Simulation summary

Within GGA-PBEsol, V(O)⁰ in calcium yttrium aluminum oxide (CaY₂AlO) in #123 (periodic cell with 30 atoms) is found to have a near-Fermi-level density of states (DOS, window half-width ≈ 0.4 eV) of 0.520 states/eV per atom.

Within r2SCAN+SOC, HfZrO in P21/c is found to have a near-Fermi-level density of states (DOS, window half-width ≈ 0.4 eV) of 0.358 states/eV per atom.

Mgᵢ⁰ in Mg-Al compound Mg₇Al in #139 (periodic cell with 40 atoms) was studied in OFR2, where its near-Fermi-level density of states (DOS, window half-width ≈ 0.4 eV) equals 0.415 states/eV per atom.

Within GFN1-xTB (tight binding), V(Se)⁰ (site 2 of 5) in Pt₂TiSSe₅ in #156 (periodic cell with 36 atoms) (remark: doubtful: it relaxed to a cell whose proportions differ from the given one's by over 8%) is found to have a near-Fermi-level density of states (DOS, window half-width ≈ 0.4 eV) of 0.983 states/eV per atom.

Ga(Si) in hafnium tungsten silicide (HfWSi) in #62 (1 out of 8) was studied in DFT-LDA, where its near-Fermi-level density of states (DOS, window half-width ≈ 0.4 eV) equals 0.366 states/eV per atom.

Within GGA-PBEsol, yttrium silver sulfide (Y₅AgS₄) in #12 is found to have a near-Fermi-level density of states (DOS, window half-width ≈ 0.4 eV) of 0.481 states/eV per atom.

the Cd-Ir-Al compound CdIrAl₂ in #63 was studied in GGA-PBEsol, where its near-Fermi-level density of states (DOS, window half-width ≈ 0.4 eV) equals 0.332 states/eV per atom.

Within TM, the Mg-Ir-Zn-Ga compound MgIr₄Zn₂Ga in #123 is found to have a near-Fermi-level density of states (DOS, window half-width ≈ 0.4 eV) of 0.584 states/eV per atom.

Bi(Sn) in Au-Sn compound Au₄Sn₃ in #220 (1 out of 12) was studied in PBEsol+D3(BJ), where its near-Fermi-level density of states (DOS, window half-width ≈ 0.4 eV) equals 0.369 states/eV per atom.

magnesium gold germanide (MgAu₆Ge) in #123 was studied in r2SCAN+SOC, where its near-Fermi-level density of states (DOS, window half-width ≈ 0.4 eV) equals 0.355 states/eV per atom.

Mo(Ge) in L12 Ni₃Ge in #221 (dopant: Mo, 25%) was studied in GGA-PBEsol, where its near-Fermi-level density of states (DOS, window half-width ≈ 0.4 eV) equals 0.697 states/eV per atom.

V(Ag)⁰ in Au-Ag compound Au₅Ag₂ in #2 (periodic cell with 28 atoms) was studied in HSE06 hybrid DFT, where its near-Fermi-level density of states (DOS, window half-width ≈ 0.4 eV) equals 0.231 states/eV per atom.

Within GGA-PBEsol, Mg(Ga) (site 1 of 2) in GaB₂P₃ in #156 (1 out of 8) is found to have a near-Fermi-level density of states (DOS, window half-width ≈ 0.4 eV) of 0.091 states/eV per atom.

tungsten titanium molybdenum telluride (W₂TiMoTe₈) in #1 was studied in HSE06 hybrid DFT, where its near-Fermi-level density of states (DOS, window half-width ≈ 0.4 eV) equals 0.310 states/eV per atom.

Within GGA-PBEsol, O substituting for C in rock-salt ThC in Fm-3m (1 in 16) is found to have a near-Fermi-level density of states (DOS, window half-width ≈ 0.4 eV) of 0.521 states/eV per atom.

Within r2SCAN meta-GGA, Ag(Ti) in Cr3Si-type PtTi₃ (1 out of 24) is found to have a near-Fermi-level density of states (DOS, window half-width ≈ 0.4 eV) of 1.059 states/eV per atom.

Within r2SCAN meta-GGA, ordered Ga₀.₅Al₀.₅Sb in #21 is found to have a near-Fermi-level density of states (DOS, window half-width ≈ 0.4 eV) of 0.345 states/eV per atom.

Within GGA-PBEsol, Sc(Fe) in iron germanide (Fe₃Ge) in #221 (1 out of 24) is found to have a near-Fermi-level density of states (DOS, window half-width ≈ 0.4 eV) of 0.946 states/eV per atom, a DOS spin polarization near E_F of -45.22 %, a total magnetic moment per cell of 46.21 Bohr magnetons and a largest on-site spin moment of 2.264 Bohr magnetons.

A neutral Mg vacancy in MgPt2Ni in P4/mmm (32-atom cell) was studied in r2SCAN meta-GGA, where its near-Fermi-level density of states (DOS, window half-width ≈ 0.4 eV) equals 0.674 states/eV per atom, its DOS spin polarization near E_F equals -37.58 % and its largest on-site spin moment equals 0.928 Bohr magnetons.

V(Ge)⁰ (site 2 of 3) in iridium germanide (IrGe₂) in #12 (periodic cell with 36 atoms) was studied in GGA-PBEsol (remark: doubtful), where its near-Fermi-level density of states (DOS, window half-width ≈ 0.4 eV) equals 0.393 states/eV per atom.

In4Al2N5As in Cm was studied in r2SCAN+D3(BJ), where its near-Fermi-level density of states (DOS, window half-width ≈ 0.4 eV) equals 0.065 states/eV per atom.

Within HSE06 hybrid DFT, In(Mg) in Mg-Y-Au compound MgYAu₂ in #225 (1 out of 8) is found to have a near-Fermi-level density of states (DOS, window half-width ≈ 0.4 eV) of 0.437 states/eV per atom.

Within GGA-PBEsol, S(N) (next to 1 Hf, 1 Ti and 4 Zr) in ordered Hf₀.₅Zr₀.₂₅Ti₀.₂₅N in #99 (1 out of 16) is found to have a near-Fermi-level density of states (DOS, window half-width ≈ 0.4 eV) of 0.368 states/eV per atom.

cobalt gallium germanide (Co₂Ga₂Ge) in #164 was studied in HISS, where its near-Fermi-level density of states (DOS, window half-width ≈ 0.4 eV) equals 0.412 states/eV per atom.